Within DFT-r2SCAN, an O atom (bonded to 4 In; to 3 In without the defect; 3.73 Å from the defect) at interstitial H (charge -1; as a hydroxyl; nearest metals In at 2.6 Å, In at 2.6 Å, In at 2.7 Å, Ga at 3.1 Å and In at 3.1 Å) in non-crystalline In–Ga–Zn oxide with [In]:[Ga]:[Zn] = 4:1:1 (remark: such values missed their lab check; a learned potential made the glass; metals trap two of the electrons, and in HSE06 such forms are almost never as stable as charge +1; includes a lasting rearrangement of the glass) is found to have a quadrupole coupling C_Q of ¹⁷O of 2.65 MHz and a field-gradient asymmetry η of 0.38. Within PBEsol on r2SCAN geometries, bismuth at a substitutional site (Bi_Hf) in hafnium metal [P6_3/mmc, #194] (remark: not checked against measurements) is found to have a solution energy (against bulk Bi) of -0.17 eV. An O atom (bonded to 1 In and 2 Ga; 3.47 Å from the defect) at an O vacancy holding two H (charge 0; as two H on metals; the missing O was bonded to 1 In, 1 Ga and 1 Zn; nearest metals Zn at 1.8 Å, Ga at 2.1 Å, In at 2.6 Å, Ga at 3.1 Å and Ga at 3.2 Å) in non-crystalline In–Ga–Zn oxide with [In]:[Ga]:[Zn] = 1:2:1 was studied in DFT-r2SCAN (remark: such values missed their lab check; a learned potential made the glass), where its quadrupole coupling C_Q of ¹⁷O equals 4.95 MHz and its field-gradient asymmetry η equals 0.17. The strontium-lithium pair (Sr_Hf–Li_i) in monoclinic hafnium dioxide (net spin 1 μB at charge 0 and 0 μB at charge -1, in a metastable form at charge -1) was studied in HISS (remark: one charge is never the lowest (negative U); such values missed their lab check), where its vertical emission energy if radiative (electron capture at charge 0) equals 3.37 eV. An added F atom (bonded to 1 Zn at 2.16 Å and 2 Hf at 2.25 to 2.50 Å; at the interface) at an O vacancy with added 2 F (charge 0; 0.2 Å into the amorphous HfO2 from the interface) in a stack of amorphous InGa3Zn2O8 capped with amorphous HfO2 was studied in r2SCAN ΔSCF on HSE06 geometries (remark: atoms' shifts narrowly missed their lab check; one small model of the interface; includes a wider rearrangement of the stack; a lower structure may be missing), where its core-level F 1s binding energy (on a scale that puts the mean O 1s line of the amorphous HfO2 at 531 eV, calibrated to one measured line of each element) equals 685.32 eV. Interstitial F in zinc-blende CdTe [F-43m] was studied in r2SCAN+rVV10 with HSE06 band edges (remark: a lower state may be missing; a further charge may be stable), where its highest stable charge equals 1 e and its lowest stable charge equals -1 e. a single oxygen vacancy near the interface between (100)-oriented orthorhombic Hf0.5Zr0.5O2 and the amorphous Al2O3 beneath it (3.9 Å into the amorphous Al2O3 from interface 2, at a site bonded to 3 Al) was studied in TASK (remark: one site in one model; a nearby site is lower; a lower state of another sort isn't counted; includes a wider rearrangement of the stack; not converged with the cell's size; a lower structure may be missing; the same calculation in HSE06 missed its lab check), where its effective correlation energy U (charge +1) equals -1.23 eV. SiCH3 adsorbed on the (010) surface of NiSi with mixed Ni/Si termination (lattice parameters b < a < c) was studied in r2SCAN+rVV10//rev-vdW-DF2 (remark: the same calculation in rev-vdW-DF2 missed its lab check), where its formation energy (against CH4(g), SiH4(g) and H2(g)) equals -0.78 eV. Within DFT-r2SCAN, Nb diffusion along the Σ5 (310)[001] symmetric tilt grain boundary in fcc Rh (remark: this method missed its lab check) is found to have a migration barrier of the pair of substitutional Nb and a vacancy on Rh sites (along [001]) of 1.14 eV, a migration barrier of the pair of substitutional Nb and a vacancy on Rh sites (along [1-30]) of 1.28 eV and a migration barrier of the Nb interstitial or interstitialcy (along [1-30]) of 0.78 eV. rutile SnO2 with 0.8 substitutions per nm² (2 Br for one O) on its originally clean (110) facet (1.29 nm² cell) was studied in r2SCAN+rVV10 (remark: from a provisional projection; sensitive to the slab's thickness), where its mean ICOHP of the intact back bonds to O before the modification (surface Sn bonded to 1 Br of the added atoms) equals -4.54 eV and its mean ICOHP of the intact back bonds to O after the modification (surface Sn bonded to 1 Br of the added atoms) equals -4.57 eV. interstitial O near the interface of orthorhombic Hf0.5Zr0.5O2(100) on amorphous SiO2 (0.4 Å into the orthorhombic Hf0.5Zr0.5O2 from interface 1, bonded to 1 Hf + 2 O at charge +2, bonded to 1 Hf + 1 Si + 1 Zr at charge -2) was studied in DFT-r2SCAN (remark: one site in one model; the defect moves or rebonds away from this site; the same calculation in HSE06 missed its lab check), where its transition level above valence band of orthorhombic Hf0.5Zr0.5O2 (0/-2) equals 1.25 eV. Within ωB97X-D3(BJ), gaseous Ti(tBu)(OMe)3 (name: (tert-butyl)trimethoxotitanium) is found to have a zero-point energy of 6.707 eV. a silicon vacancy near the interface of SiO2 with the two polar faces of 4H-SiC in model 4 (1.3 Å into the 4H-SiC from interface 2, the C face, (000-1), of 4H-SiC against SiO2, at a site bonded to 4 C) was studied in DFT-r2SCAN (remark: one site in one model; the defect moves or rebonds away from this site; includes a wider rearrangement of the stack; its rebonding leaves an atom further out short of a bond; the same calculation in HSE06 missed its lab check), where its effective correlation energy U (charge -1) equals 1.23 eV. C on Ga's site with added H near the interface of Si3N4 on the polar faces of GaN (3.7 Å into the GaN from interface 1, the Ga face, (0001), of GaN against Si3N4) was studied in HISS (remark: one site in one model; the passivant doesn't stay bonded at the defect; not checked against measurements), where its binding energy (positive if bound) relative to a free H atom (charge +2 before and after) equals 4.39 eV, its binding energy (positive if bound) relative to a free H atom (charge +1 before and after) equals 3.08 eV, its binding energy (positive if bound) relative to a free H atom (Fermi level at the VBM of GaN) equals 4.39 eV and its binding energy (positive if bound) relative to a free H atom (Fermi level at mid-gap of GaN) equals 3.58 eV. Within HSE06 on r2SCAN+rVV10 geometries, NaCl-type Al0.75Sc0.25N with calcium substituting for 2.08% of the cations and oxygen for 2.08% of the anions (stress-free, one quasi-random Al35Sc12CaN47O cell) (remark: not checked against measurements) is found to have a highest filled level relative to the wurtzite phase's (aligned at the anions) of 0.92 eV and a lowest empty level relative to the wurtzite phase's (aligned at the anions) of -0.68 eV. 3C-SiC (F-43m) with Mn on 3.12% of the Si sites (1.5×10²¹ cm⁻³) (periodic array of neutral dopants, at the undoped r2SCAN lattice, no spin-orbit coupling) was studied in LAK on r2SCAN geometries (remark: not checked against measurements), where its shift of the valence band edge on doping (aligned at the host's cores) equals -0.147 eV, its spectral weight kept by the valence band edge equals 83 %, its share of the valence band edge on Mn equals 3.1 % and its spin splitting of the valence band edge (minority minus majority) equals 0.064 eV. Within DFT-r2SCAN, an O atom (bonded to 3 In and 1 Zn; 3.56 Å from the defect) at an O vacancy (charge +2; the missing O was bonded to 4 Zn; nearest metals Zn at 2.5 Å, Zn at 2.6 Å, Zn at 2.6 Å, Zn at 2.9 Å and Zn at 3.0 Å) in non-crystalline In–Ga–Zn oxide with [In]:[Ga]:[Zn] = 5:1:6 (remark: such values missed their lab check; a learned potential made the glass) is found to have a quadrupole coupling C_Q of ¹⁷O of -1.57 MHz and a field-gradient asymmetry η of 0.21. SiHCl3* → SiHCl2* + Cl* on Co/Si-terminated CoSi(100) with 3.4 preadsorbed CO per nm² (1.17 nm² cell) was studied in rev-vdW-DF2 (remark: this method missed its lab check on clean surfaces' barriers; only an estimate, as no saddle converged; the clean surface's value is doubtful), where its energy of the transition state less that on the clean surface, both relative to the gas equals -0.10 eV. wurtzite Al0.67Sc0.33N co-doped with Mg (2.08% of cation sites) and Si (2.08% of cation sites) (stress-free, one quasi-random Al30Sc16SiMgN48 cell, lowest unconstrained path found for polarization reversal in 48 formula units) was studied in DFT-PBEsol (remark: not checked against measurements), where its switching barrier equals 56.3 meV per formula unit. The band of the O-H stretch of weakly hydrogen-bonded OH bonded to two Al (one mode per cell) at the reacting site after the step O-H* + MoOCl4 → O-MoOCl3* + HCl on hydroxylated α-Al2O3(0001) slab bearing 15.3 bridging OH per square nanometer of surface (1.4 nm² cell) was studied in DFT-PBEsol (remark: such values missed their lab check in r2SCAN+rVV10; the product may have lower forms), where its harmonic wavenumber equals 3544 cm-1. O on N's site next to O on N's site in h-BN [P63/mmc] (at the measured lattice, charge -1, C1 symmetry, atom: the defect's O with the shorter distance to its nearest B, with 2 B as neighbours) was studied in DFT-r2SCAN, where its on-site force constant (stiffest axis, with all other atoms held) equals 54.1 eV/Å², its on-site force constant (middle axis, with all other atoms held) equals 27.8 eV/Å² and its on-site force constant (softest axis, with all other atoms held) equals 6.11 eV/Å². N diffusion along the Σ5 (310)[001] symmetric tilt grain boundary in fcc Ir was studied in DFT-PBEsol (remark: the same calculation in r2SCAN missed its lab check), where its energy of the substitutional N above the most stable state of N there equals 1.01 eV and its energy of the interstitial N above the most stable state of N there equals 0.00 eV. Within r2SCAN+rVV10, a surface O atom (bonded to Zr, and to Ga of the adsorbate; accepting an H bond from O; 0.3 Å above the adsorbate-free surface's top heavy atom) beside the adsorbed product of the step O-H* + GaMe3 → O-GaMe2* + CH4 on ZrO2(-111) (monoclinic, hydroxylated, bridging OH at 4.5 nm⁻²) (coverage 0.75 per nm²) (remark: the product may have lower forms) is found to have a bond length O-Zr of 1.95 Å, a bond length O-Ga (to the adsorbate) of 1.86 Å and a hydrogen-bond length from H to its acceptor (accepted from O) of 2.13 Å. Ta on Se's site in free-standing monolayer 2H-WSe2 was studied in DFT-HSE06 (remark: such sites, shapes and spins missed their lab check), where its net spin moment (charge +1) equals 0.0 μB, its distance from the Ta atom to its nearest neighbour, W (charge +1) equals 2.59 Å, its Bader charge of the Ta atom (charge +1) equals 0.90 e, its net spin moment (charge 0) equals 1 μB, its distance from the Ta atom to its nearest neighbour, W (charge 0) equals 2.60 Å and its Bader charge of the Ta atom (charge 0) equals 0.82 e. Within harmonic transition-state theory on r2SCAN+rVV10//rev-vdW-DF2, Mo(NH3)(PF3)* → Mo(PF3)* + NH3* on the Mo/N-terminated β-Mo2N(001) surface (remark: the same calculation in rev-vdW-DF2 missed its lab check on barriers; the program warned about an electronic state) is found to have a log10 of the backward rate constant in s⁻¹ (300 °C, per site at unit coverages) of 5.7. wurtzite AlN co-doped with Mg (25% of cation sites) and Ta (12.5% of cation sites) ((0001) film at -3% biaxial strain, one quasi-random Al30Mg12Ta6N48 cell, uniform polarization reversal through the layered hexagonal structure) was studied in DFT-PBEsol (remark: the same calculation in r2SCAN+rVV10 missed its lab check; real films switch at far lower fields), where its intrinsic coercive field from the path's steepest slope (forward) equals 35.2 MV/cm and its intrinsic coercive field from the path's steepest slope (backward) equals 33.7 MV/cm. Within HSE06-D3(BJ) on r2SCAN+rVV10 geometries, a bilayer of α-In2Se3-type In2Te3 (fourfold side down) midway between AbBcA BaAcB and AbBcA CbBaC stacking (sites lettered from the bottom, anions in capitals) (remark: not checked against measurements; a layer's own planes slip at some shifts, so it may keep its form only by symmetry) is found to have an electrostatic potential step (vacuum above minus below) of -1982.4 mV. Within r2SCAN-D4/SMD//B3LYP-D4, the Si(SiH3)F2-H + H2O2 + NH3 reaction in water oxidizing the Si-H bond (silicon cluster model) (3 further explicit waters, etchant at 1 mol/L, its parts already together, multistep oxidation) (remark: this method missed its lab check; the change with temperature is unreliable) is found to have a log10 of the Eyring rate per bond in s⁻¹ (80 °C, 1 mol/L of preassociated etchant) of 6.1. Within RPBE-D3//r2SCAN+rVV10, InMe3 adsorbed on InP(100)-(2×2), ending in P dimers with one H each (coverage 0.72 per nm², reacted: split into InC2H6 (on P) and CH3 (on P), 1 In-C bond opened) (remark: not checked against measurements; other products may be lower) is found to have a reactive adsorption energy from the gas (negative if exothermic) of -1.95 eV. Within rev-vdW-DF2, the band of the antisymmetric C-H stretch of CH3 bonded to Si (6 modes per cell) at the reacting site before the step O-SiMe3* + WF6 → O-WF5* + SiMe3F (earlier: SiMe3(NMe2) binds at O-H and loses NMe2 as HNMe2) on (101) surface of α-cristobalite SiO2 with 4.9 Q³ silanols/nm² (1.6 nm² cell) (remark: such values missed their lab check in r2SCAN+rVV10) is found to have a harmonic wavenumber (intensity-weighted mean) of 3010 cm-1. The metal atom (of those within 4 Å) whose 1s level changes most at interstitial H (charge +1) in amorphous In-Ga-Zn oxide (In:Ga:Zn = 2:3:1) was studied in LAK ΔSCF on r2SCAN geometries (remark: not checked against measurements; a learned potential made the glass; without the cell's charged background, about 0.2 eV higher per unit of positive charge; some sites include a lasting rearrangement of the glass), where its core-level Ga 2p binding-energy shift (relative to its element's mean in the defect-free film, mean over 20 sites where that is Ga) equals 0.23 eV, its core-level Ga 2p binding-energy shift (relative to its element's mean in the defect-free film, lowest of 20 sites where that is Ga) equals -0.18 eV, its core-level Ga 2p binding-energy shift (relative to its element's mean in the defect-free film, highest of 20 sites where that is Ga) equals 0.66 eV, its core-level Ga 2p binding-energy shift (relative to its element's mean in the defect-free film, mean over the 16 sites where it's bonded to 4 O) equals 0.27 eV and its core-level Ga 2p binding-energy shift (relative to its element's mean in the defect-free film, mean over the 3 sites where it's bonded to 5 O) equals -0.02 eV. One impact of a neutral 50 eV Ar atom on clean Mo(110) (incident along the normal, aimed at a point 0.1 Å from the highest Mo atom, on a line that passes 0.10 Å from Mo at the top and 1.47 Å from Mo 2.1 Å below the top, slab at 0 K) was studied in PBEsol on r2SCAN geometries (remark: not checked against measurements; not converged with the k-mesh; one trajectory, not a mean), where its lasting energy change (of the relaxed slab and whatever left it, at rest, over the untouched slab and the free projectile) equals 3.04 eV.